Calculated properties

CsGaSbH (space group P3m1)
functional: DFT (r2SCAN)
energy of formation: -0.4 eV/atom

Ba2HgSOBr2 (space group Cm)
functional: hybrid DFT (HSE06)
energy of formation: -1.9 eV/atom

Ni4Mg2In5Sn (space group P-42m)
functional: DFT (PBEsol)
energy of formation: -0.1 eV/atom

Zn2Sc3InO8 (space group R-3m)
functional: DFT (r2SCAN)
energy of formation: -2.8 eV/atom

Al4NP3 (space group Amm2)
functional: DFT (PBEsol)
energy of formation: -0.6 eV/atom

CuBiS2 (space group Pnma)
functional: DFT (LDA)
remark: doubtful: it includes the strain energy of another functional's geometry
energy of formation: -0.4 eV/atom
lab value: formation enthalpy -138.2 kJ/mol (298 K, EMF)

SnZrSi2O7 (space group C2)
functional: optB88-vdW
energy of formation: -2.8 eV/atom

ordered Sn0.6Si0.3Ge0.1 (space group R3m)
functional: DFT (r2SCAN)
energy of formation: 0.1 eV/atom

ordered Cu2HgSi0.5Ge0.5S4 (space group Pm)
functional: DFT (LDA)
energy of formation: -0.6 eV/atom

TiAuAl (space group I4mm)
functional: hybrid DFT (HSE06)
remark: doubtful: it includes the strain energy of another functional's geometry
energy of formation: -0.5 eV/atom

Zr5MoN6 (space group P-3m1)
functional: rMS-RPBEl
energy of formation: -1.3 eV/atom

Mo3S3Se2Te (space group P3m1)
functional: rVV10
energy of formation: -0.7 eV/atom

La6Sc2SO (space group Fm-3m)
functional: DFT (PBEsol)
energy of formation: -0.9 eV/atom

Ti3TaO (space group Pm-3m)
functional: DFT (r2SCAN)
energy of formation: -1.2 eV/atom

CuGe4SSe4 (space group R3m)
functional: DFT (LDA)
remark: doubtful: it includes the strain energy of another functional's geometry
energy of formation: -0.2 eV/atom

MgSn3S2Se2 (space group R-3m)
functional: PET-OMAD-S (machine-learned potential)
energy of formation: -0.7 eV/atom